Simulation summary

With HSE06 at r²SCAN's lattice, we obtain for interstitial H in ZnTe [F-43m] (charge -1, C2v symmetry) a H–Zn separation averaged over 2 neighbours of the defect's hydrogen atom (64-site supercell, single-k-point sampling) of 1.744 Å.